DFT results

Q: What does HSE06@PBE give for Bi_Sb (next to 2 Se and 4 Te) in ordered Sb₂Se₀.₅Te₂.₅ in P1̄ (1/12 substitution)?
A: The theoretical widest gap near the Fermi level is 0.569 eV and the theoretical gap between filled and empty levels is 0.569 eV.